First-principles data

Task: estimate the PBEsol result for Ca1 Li1 Sb1 in P4/nmm, #129 (+3% biaxial strain in the (001) plane) (remark: doubtful).
Answer: largest Li–ligand distance in the first coordination shell 3.263 Å

Q: What does PBE give for β-LiGaO₂ (+1% biaxial strain in the (010) plane)?
A: The largest Li–ligand distance in the first coordination shell is 2.027 Å and the (010) out-of-plane strain is -0.784 %.

Task: estimate the PBEsol result for Li2TaNbO6 in C2 (+3.6% uniaxial strain along [010]).
Answer: largest Li–ligand distance in the first coordination shell 2.050 Å and average Poisson strain -0.290 %

Task: estimate the r2SCAN result for ordered Na₀.₅Li₀.₅MgF₃ in Amm2, #38 (-1% biaxial strain in the (100) plane).
Answer: largest Li–ligand distance in the first coordination shell 1.977 Å

Q: What does PBEsol give for B1 Li1 Se2 in Cm, #8 (at 5 GPa)?
A: The largest Li–ligand distance in the first coordination shell is 2.514 Å and the relative change in volume ΔV/V_0 is -13.32 %.

Q: What does r2SCAN give for Bi1 Li1 O12 V4 in P1̄, #2 (at 5 GPa)?
A: The largest Li–ligand distance in the first coordination shell is 2.184 Å and the relative change in volume ΔV/V_0 is -5.070 %.

Q: What does PBEsol give for LiFePO4 in Pnma (+1% biaxial strain in the (001) plane)?
A: The largest Li–ligand distance in the first coordination shell is 2.218 Å and the (001) out-of-plane strain is -0.627 %.

Q: What does r2SCAN give for Li3 O4 Ta1 in Pmn2₁, #31 (-0.5% uniaxial strain along [001])?
A: The largest Li–ligand distance in the first coordination shell is 2.057 Å.